Calculated properties

Formula	Space group	System	Method	Result
GaAlBAs₃	#8	cell parameters taken from GaAlBP₃	M06-SX	computed smallest direct gap 1.625 eV
Mg-Sn-Bi compound MgSnBi₂	#122	6 GPa	revPBE0	computed smallest direct gap 0.861 eV
InAsS₃Se	#1	cell parameters taken from InPS₃Se	DD-RSH-CAM	computed smallest direct gap 3.430 eV
Ga₂Al₄Sb₅P	#156	-	evGW0@r2SCAN	computed smallest direct gap 0.797 eV; median energy of the optical transitions 4.396 eV